DFT results

WPbS2Se2 in P3m1 / r²SCAN+rVV10 / density of states N(E) averaged over approximately E_F ± 0.2 eV 0.334 states/eV per atom
C20H12I2N4O4 in Cc / HSE06+D3(BJ) (remark: doubtful: the cell isn't fully relaxed) / cell volume per atom 12 Å3/atom
V6Cr5Zn in Immm / DFT-HSE06 / calculated energy gap 0.0 eV
IrTl2BiO8 (iridium thallium bismuth oxide) in Cmmm / DFT-PBEsol (remark: doubtful) / formation energy per atom -0.8 eV atom⁻¹
tetragonal strontium hafnate in I4/mcm, under uniaxial strain of +1.5% in the [110] direction / DFT-HSE06 / cell volume per atom 14 Å3/atom
ZrNb2Si2C5 in P3m1 / DFT-r2SCAN / a 3.298 Å / unit-cell parameter c 13.88 Å / crystal density 4.994 g/cm³ / average nearest-neighbor distance 1.981 Å
Zn7S3Se4 in Imm2, biaxial ε_∥ = -1%, (001) plane / DFT-r2SCAN / electron effective mass 0.15 m0
MgAl2SnO6 (magnesium aluminum tin oxide) in P-3m1 / r²SCAN+D3(BJ) / bulk elastic modulus 95 GPa
Ca3Ag2Zn2P4 in P-3m1 / PET-OMat-S (machine-learned potential) / Voigt–Reuss–Hill shear modulus 36.55 GPa / Young's modulus (Voigt–Reuss–Hill average) 92.17 GPa / c11 134.7 GPa / c12 56.66 GPa / c13 30.41 GPa / c33 92.53 GPa
Cu2CdSiS2Se2 in C2, [100]–[010] shear strain: +0.75% / DFT-HSE06 / calculated direct band gap 1.884 eV / hole conductivity effective mass (directional harmonic mean) 0.446 m0 / E_strain 0.146 meV atom⁻¹ / shear stress σ_s 0.286 GPa
Mn2CoAl2B2 (manganese cobalt aluminum boride) in Cmmm / RPA@PBEsol (remark: doubtful: it includes the strain energy of another functional's geometry) / formation energy per atom -0.4 eV atom⁻¹
In2Al3BN6 in R3 / PET-OMat-S (machine-learned potential) / bulk elastic modulus 149 GPa
TeOCl4 in I4/m / r²SCAN+rVV10 / bulk elastic modulus 25 GPa
La2Ni4GeSb3 in P-4m2 / r²SCAN+SOC (remark: doubtful) / density of states N(E) averaged over approximately E_F ± 0.2 eV 0.469 states/eV per atom
GeH2ClI in Pna21 / DD-RSH-CAM / calculated energy gap 6.3 eV
LaCoRhPt3 in Imma / r²SCAN+rVV10 (remark: not the ground state) / formation energy per atom -0.6 eV atom⁻¹